First-principles data

Task: estimate the r2SCAN meta-GGA result for the (001) surface of anglesite (PbSO4) (Pnma) (ending in O over O and Pb).
Answer: surface formation energy 0.34 J/m^2

Q: What does r2SCAN meta-GGA give for the (10-1) surface of TiNb2C3 (C2/m) (ending in TiNb2C3 over TiNb2C3)?
A: The surface formation energy is 1.65 J/m^2.

Task: estimate the r²SCAN+rVV10 result for the (010) surface of Ba2Al2S5 (barium aluminum sulfide) (C2/c) (S-terminated, with 2 S beneath).
Answer: surface formation energy 0.53 J/m^2

Q: What does r2SCAN meta-GGA give for the (100) surface of CoCr2Se4 (cobalt chromium selenide) (C2/m) (Cr-terminated, with Se beneath)?
A: The surface formation energy is 0.73 J/m^2.

Task: estimate the r2SCAN meta-GGA result for the (10-10) surface of Hf3Nb2Ga3 (P63/mcm) (ending in Ga over Nb).
Answer: surface formation energy 2.11 J/m^2

Q: What does r2SCAN meta-GGA give for intermetallic CrIr3(111) surface (Pm-3m) (CrIr3-terminated, with CrIr3 beneath)?
A: The surface formation energy is 2.65 J/m^2.

Q: What does r2SCAN meta-GGA give for C14 Laves phase Co2Ta(10-10) surface (Ta2Co-terminated, with 2 Co beneath)?
A: The surface formation energy is 2.82 J/m^2.

Q: What does r²SCAN+U give for Ruddlesden-Popper MnCa2O4(101) surface (I4_1/acd) (O-terminated, with CaO and Mn beneath)?
A: The surface formation energy is 1.35 J/m^2.

Q: What does r²SCAN+rVV10 give for the (0001) surface of Y2BiSb (R-3m) (ending in half a plane of Bi over Y)?
A: The surface formation energy is 1.51 J/m^2.

Q: What does r2SCAN meta-GGA give for the (101) surface of In2IrO6 (indium iridium oxide) (P4_2/mnm) (InO-terminated, with O beneath)?
A: The surface formation energy is 1.31 J/m^2.

Task: estimate the r2SCAN meta-GGA result for the (010) surface of MoP2 (molybdenum phosphide) (Cmc2_1) (P-terminated, with Mo beneath).
Answer: surface formation energy 1.38 J/m^2

Q: What does r²SCAN+U give for the (100) surface of AlVO3 (aluminum vanadium oxide) (P-1) (O-terminated, with O and AlV beneath)?
A: The surface formation energy is 1.54 J/m^2.

Q: What does r2SCAN meta-GGA give for the (111) surface of Ca3AlO (calcium aluminum oxide) (Pm-3m) (terminated by a half layer of O, with Ca3Al beneath)?
A: The surface formation energy is 1.06 J/m^2.

Task: estimate the r²SCAN+rVV10 result for the (010) surface of Sr2Ca3Sb4 (strontium calcium antimonide) (P2_1/c) (Sr-terminated, with Ca beneath).
Answer: surface formation energy 0.71 J/m^2

Task: estimate the r2SCAN meta-GGA result for the (001) surface of NaYO2 (sodium yttrium oxide) (C2/c) (O-terminated, with NaY beneath).
Answer: surface formation energy 0.83 J/m^2

Q: What does r2SCAN meta-GGA give for the (100) surface of Y3Cu4Si4 (yttrium copper silicide) (Immm) (Y3Cu4Si4-terminated, with Y3Cu4Si4 beneath)?
A: The surface formation energy is 1.80 J/m^2.